First-principles data

At the DFT (PBEsol) level, adsorbed atomic H on the (111) surface of Cu (Fm-3m, No. 225) (unreconstructed (332) vicinal face with 11.7 Å terraces, one hydrogen atom per 7.6 Å of close-packed B ledge (triangular microfacet), in an fcc hollow at the ledge, attached to 2 Cu in the terrace and 1 at the ledge's foot) (remark: not checked against measurements; on a coarse k-mesh; may be a saddle) shows an energy relative to the most stable step site of 0.19 eV.

At the DFT (PBEsol) level, adsorbed atomic O on the (111) surface of Rh (Fm-3m, No. 225) (surface: unreconstructed (557), step type: A, terrace width: 13.1 Å, step length per O: 8.0 Å, site: fcc hollow at step, coordination: 1 Rh (terrace) + 2 Rh (step foot)) (remark: not checked against measurements; on a coarse k-mesh; may be a saddle) shows an energy relative to the most stable step site of 0.58 eV.

At the DFT (PBEsol) level, adsorbed atomic S on the (111) surface of Pt (Fm-3m, No. 225) (non-reconstructed (557) slab, terraces 13.6 Å across, S at the (100)-type close-packed step, line density 1/(8.3 Å), S–Pt bonds: 2 to the step edge) (remark: not checked against measurements; on a coarse k-mesh; may be a saddle) shows an energy relative to the most stable step site of 0.41 eV.

According to DFT (PBEsol), adsorbed atomic H on the (110) surface of Mo (Im-3m) (unreconstructed, with the step along [1-11], on the vicinal (5 4 -1) surface with terraces 11.5 Å wide, one H per 8.1 Å of step, with H at the step, bonded to 2 Mo of the terrace and 1 Mo of the step's edge) (remark: not checked against measurements; on a coarse k-mesh; may be a saddle) has an energy relative to the most stable step site of 0.16 eV.

According to DFT (PBEsol), adsorbed atomic S on the (111) surface of Ag (Fm-3m) (unreconstructed, with the B step (close-packed, with a triangular microfacet), on the vicinal (332) surface with terraces 13.2 Å wide, one S per 8.6 Å of step, with S at the step, bonded to 2 Ag of the step's edge) (remark: not checked against measurements; on a coarse k-mesh; may be a saddle) has an energy relative to the most stable step site of 0.74 eV.

At the DFT (PBEsol) level, adsorbed atomic O on the (0001) surface of Ru (P63/mmc) (unreconstructed, with the B step (close-packed, with a triangular microfacet), on the vicinal (01-19) surface with terraces 10.5 Å wide on average, between A and B steps in turn, one O per 8.1 Å of step, with O at the step, in an fcc hollow, bonded to 2 Ru of the step's edge and 1 Ru of the terrace) (remark: not checked against measurements; on a coarse k-mesh; may be a saddle) shows an energy relative to the most stable step site of 0.22 eV.

According to DFT (PBEsol), adsorbed atomic O on the (111) surface of Ni (Fm-3m, No. 225) (unreconstructed (557) slab with close-packed, square-faceted steps and 12.0 Å terraces, 1 O per 7.3 Å of step length, occupying a 3-fold fcc hollow at the step with 1 step-edge and 2 terrace Ni neighbors) (remark: not checked against measurements; on a coarse k-mesh; may be a saddle) has an energy relative to the most stable step site of 0.23 eV.